DFT results

Al8Mg [No. 139] by HSE06 (remark: doubtful) → D(E) averaged from about 0.2 eV below to about 0.2 eV above EF 0.319 states/eV per atom
CrB-type NbB [Cmcm], +1.5% shear strain between [001] and [010] by SCAN+rVV10 → D(E) averaged from about 0.2 eV below to about 0.2 eV above EF 0.223 states/eV per atom, average vF 6.228 10⁵ m/s, strain energy 1.561 meV/atom, σ_shear 2.916 GPa
NbW3C2N2 [No. 25] by LAK → D(E) averaged from about 0.2 eV below to about 0.2 eV above EF 0.252 states/eV per atom
MoW2Ta2 [No. 107], uniaxial strain ∥ [100]: +2% by r2SCAN+SOC → D(E) averaged from about 0.2 eV below to about 0.2 eV above EF 0.489 states/eV per atom
ZrZn [No. 129] by r²SCAN → D(E) averaged from about 0.2 eV below to about 0.2 eV above EF 0.646 states/eV per atom, average vF 3.959 10⁵ m/s, polarization-averaged intraband plasma energy 4.532 eV, ab-plane unscreened plasma frequency 5.084 eV, orientationally averaged ρλ figure of merit 12.26 10⁻¹⁶ Ω m², basal-plane ρλ 9.438 10⁻¹⁶ Ω m²
MoZrGe4 [No. 65], keeping the WMoGe4 lattice by r²SCAN → D(E) averaged from about 0.2 eV below to about 0.2 eV above EF 0.334 states/eV per atom, polarization-averaged intraband plasma energy 5.189 eV, orientationally averaged ρλ figure of merit 13.67 10⁻¹⁶ Ω m²
Sn2Ir [No. 225] by LDA → D(E) averaged from about 0.2 eV below to about 0.2 eV above EF 0.436 states/eV per atom, average vF 7.638 10⁵ m/s
BaPdCdGa [R3m], +1% uniaxial strain along [0001] by vdW-DF3-opt2 → D(E) averaged from about 0.2 eV below to about 0.2 eV above EF 0.647 states/eV per atom, average vF 4.620 10⁵ m/s
PtTe [No. 166], -1.6% equibiaxial strain in (0001) by LDA (VWN) → D(E) averaged from about 0.2 eV below to about 0.2 eV above EF 0.463 states/eV per atom, average vF 7.962 10⁵ m/s
Ta2RuAl3 [R-3m] by HSE06 → D(E) averaged from about 0.2 eV below to about 0.2 eV above EF 0.546 states/eV per atom, shear modulus (VRH average) 113.2 GPa, E_VRH 285.3 GPa, single-crystal elastic constant C11 322.9 GPa, single-crystal elastic constant C12 119.4 GPa, single-crystal elastic constant C13 131.9 GPa
Ga2Mg2BaLi2 [No. 166] by r²SCAN → D(E) averaged from about 0.2 eV below to about 0.2 eV above EF 0.645 states/eV per atom
AlPdTi [No. 189] by MS-PBEl → D(E) averaged from about 0.2 eV below to about 0.2 eV above EF 0.648 states/eV per atom
Mo4WNb [No. 156] by HISS → D(E) averaged from about 0.2 eV below to about 0.2 eV above EF 0.365 states/eV per atom
NbRuN2 [Pmc21] by HSE06 → D(E) averaged from about 0.2 eV below to about 0.2 eV above EF 0.251 states/eV per atom
In3Ru2Ta3 [No. 189] by r²SCAN → D(E) averaged from about 0.2 eV below to about 0.2 eV above EF 0.397 states/eV per atom
BiY2O2 [No. 139], -1.2% equibiaxial strain in (100) by r²SCAN → D(E) averaged from about 0.2 eV below to about 0.2 eV above EF 0.118 states/eV per atom, strain energy 1.572 meV/atom, half-trace of the in-plane stress tensor (compression negative) -1.207 GPa
TiNb4CN4 [No. 187] by rSCAN → D(E) averaged from about 0.2 eV below to about 0.2 eV above EF 0.461 states/eV per atom
Hf2GeSb3 [No. 115] by r²SCAN → D(E) averaged from about 0.2 eV below to about 0.2 eV above EF 0.335 states/eV per atom, polarization-averaged intraband plasma energy 3.567 eV, ab-plane unscreened plasma frequency 4.130 eV, orientationally averaged ρλ figure of merit 25.08 10⁻¹⁶ Ω m², basal-plane ρλ 19.59 10⁻¹⁶ Ω m²
Zn4Au3Pd [No. 123] by r2SCAN+D3(BJ)-ATM+SOC → D(E) averaged from about 0.2 eV below to about 0.2 eV above EF 0.262 states/eV per atom
WV4 [No. 166] by optB88-vdW → D(E) averaged from about 0.2 eV below to about 0.2 eV above EF 1.462 states/eV per atom
C54 TiGe2 [Fddd] by LDA → D(E) averaged from about 0.2 eV below to about 0.2 eV above EF 0.374 states/eV per atom
Rh3Ti [No. 221], uniaxial strain ∥ [111]: -1.5% by r²SCAN → D(E) averaged from about 0.2 eV below to about 0.2 eV above EF 0.843 states/eV per atom, average vF 4.355 10⁵ m/s, strain energy 4.456 meV/atom, uniaxial stress (+ tensile, − compressive) -6.902 GPa
Al2Ag2La [No. 139], uniaxial strain ∥ [110]: +3% by r2SCAN+D3(BJ)+SOC → D(E) averaged from about 0.2 eV below to about 0.2 eV above EF 0.524 states/eV per atom, strain energy 3.914 meV/atom, uniaxial stress (+ tensile, − compressive) 1.950 GPa
BaGa2Sn3 [P6/mmm] by HSE06 (remark: doubtful: the k-mesh, or the interpolation on it, may be too coarse) → D(E) averaged from about 0.2 eV below to about 0.2 eV above EF 0.293 states/eV per atom